{"formula": "K3Y2HfS6", "sg": "C2/m", "xc": "r²SCAN", "resistivity–mean free path product along the worst axis [×10⁻¹⁶ Ω m²]": 95.2}
{"formula": "BaCu₁₀P₄", "sg": "C2/m, #12", "xc": "r²SCAN", "elastic stiffness constant C44 [GPa]": 47.7, "elastic stiffness constant C55 [GPa]": 35.7, "elastic stiffness constant C66 [GPa]": 36.6, "elastic stiffness constant C15 [GPa]": 11.0, "elastic stiffness constant C25 [GPa]": -11.4, "elastic stiffness constant C35 [GPa]": 2.9}
{"formula": "CsFSe₂Th", "sg": "P2₁/m, #11", "xc": "r²SCAN+rVV10", "theoretical smallest direct band-gap energy Eg,dir [eV]": 2.94, "theoretical band gap including spin-orbit coupling [eV]": 2.87}
{"formula": "Sr2Rh5Bi4", "sg": "Fmmm", "xc": "r²SCAN", "intensity reflection coefficient at 450 nm [%]": 46, "intensity reflection coefficient at 550 nm [%]": 48, "intensity reflection coefficient at 633 nm [%]": 49, "intensity reflection coefficient at 650 nm [%]": 49}
{"formula": "AsPd₂Se₃", "sg": "C2/m, #12", "xc": "r²SCAN", "bandwidth of hyperbolic dispersion [eV]": 0.00, "interband ε2 averaged over 800–2500 nm": 52}
{"formula": "FrSbSnTe₃", "sg": "P2₁/m, #11", "xc": "r²SCAN+rVV10", "Vzz(Fr) [×10²¹ V/m²]": -13.2, "EFG asymmetry parameter η at the Fr site": 0.90, "Vzz(Sn) [×10²¹ V/m²]": -9.89, "EFG asymmetry parameter η at the Sn site": 0.06, "Vzz(Sb) [×10²¹ V/m²]": -2.23, "EFG asymmetry parameter η at the Sb site": 0.65}
{"formula": "Ce₅Si₃", "sg": "P6₃/mcm, #193", "xc": "r²SCAN", "Ce 5d electron count per atom (filled states)": 2.2, "occupied Ce 5d band center relative to the Fermi level [eV]": -1.80, "Ce 4f electron count per atom (filled states)": 1.1, "occupied Ce 4f band center relative to the Fermi level [eV]": -0.47, "Si 3p electron count per atom (filled states)": 2.9, "occupied Si 3p band center relative to the Fermi level [eV]": -1.71}
{"formula": "Bi₂Sb₂Se₃Te₃", "sg": "R3m, #160", "xc": "r²SCAN+rVV10", "Te 5s electron count per atom (filled states)": 1.9, "band center ε_5s − E_VBM of occupied Te states [eV]": -11.02, "Te 5p electron count per atom (filled states)": 4.2, "band center ε_5p − E_VBM of occupied Te states [eV]": -2.53, "Se 4p electron count per atom (filled states)": 4.6, "band center ε_4p − E_VBM of occupied Se states [eV]": -2.80}
{"formula": "Sc5Ru4Sn", "sg": "P4/mmm", "xc": "r²SCAN", "plasma energy [eV]": 5.03, "√⟨v_F²⟩ [×10⁵ m/s]": 6.06, "interconnect figure of merit ρλ [×10⁻¹⁶ Ω m²]": 12.5, "plasma frequency along the direction where it is lowest [eV]": 2.75, "largest intraband plasma frequency [eV]": 5.85, "ρ × λ (best axis) [×10⁻¹⁶ Ω m²]": 9.54}
{"formula": "zinc thioaluminate", "sg": "I4̄2m, #121", "xc": "r²SCAN", "Vzz(Zn) [×10²¹ V/m²]": -1.77, "EFG asymmetry parameter η at the Zn site": 0.00, "magnitude of the Zn quadrupole coupling constant [MHz]": 5.23, "highest pure quadrupole resonance frequency of zinc [MHz]": 1.57, "Vzz(Al) [×10²¹ V/m²]": 0.35, "EFG asymmetry parameter η at the Al site": 0.00}
{"formula": "Mg₃O₂₄P₆Ti₄", "sg": "P1̄, #2", "xc": "r²SCAN+U shifted to the HSE06 gap", "principal refractive index at 589 nm (41° from a)": 1.73, "n (λ = 589 nm, E at 29° to b)": 1.76, "index of refraction at 589 nm for light polarized 21° from the c-axis": 1.81}
{"formula": "BaIO₄Tc", "sg": "C2/m, #12", "xc": "r²SCAN+rVV10", "formation enthalpy [eV atom⁻¹]": -1.97}